Computed values

Within optB88-vdW//rev-vdW-DF2, the reaction Ru(Cp)* + O* → Ru* + cyclo[CH(O)CHCHCHCH]* on Ru(10-11) (remark: the same calculation in rev-vdW-DF2 missed its lab check; the path may rise further; a lower path, on which other bonds change too, may exist; only an estimate, as no saddle converged) is found to have a reaction barrier referenced to the separately adsorbed reactants of 2.60 eV.
the reaction Mo(PhEt)* + O* → Mo(cyclo[C(CHCH3)CHCHCHCHCH])* + OH* on Mo(321) (PhEt: ethylbenzene) was studied in rev-vdW-DF2 (remark: this method missed its lab check), where its reaction barrier referenced to the separately adsorbed reactants equals 1.71 eV.